thermal ALD of CuAl on Al/Cu-terminated η2-CuAl(001) (axes b < c < a) from Cu(P(CH3)3)Cp, then Al(CH3)3, then H2 (doses: 10 Pa for 2 s then 100 Pa for 10 s then 100 Pa for 10 s, with 5 s purges) was studied in a mean-field microkinetic model on RPBE//rev-vdW-DF2 (worse than guessing on published processes) (remark: this model missed its lab check; the precursor already loosens a ligand as it lands; the model has no sink for the precursor's carbon, so any that stays limits growth; saturation is unsure, as dense layers rebuild the surface; growth, off the film's composition, with solid C favoured; the amount may depend on the film's assumed reach; the co-reactant alone keeps depositing its own metal), where its net Al deposition per ALD cycle at 400 °C equals 32 atoms/nm² and its net Cu deposition per ALD cycle at 400 °C equals 15 atoms/nm².
Within rev-vdW-DF2, the band of the free N-H stretch of hydrogen-bonded NH2 bonded to Si (the lower in wavenumber of 2 such; one mode per cell) at the reacting site before the step N-H* + N-Hf(NH2)3* → (N)2Hf(NH2)2* + NH3 (earlier: HfCl4 binds at N-H and loses Cl as HCl, then NH3 replaces the grafted group's Cl with NH2, releasing HCl (three times)) on β-Si3N4(0001) with 6.0 NH2 and 6.0 NH per nm² (1.5 nm² cell) (remark: such values missed their lab check in r2SCAN+rVV10) is found to have a harmonic frequency of 3412 cm-1.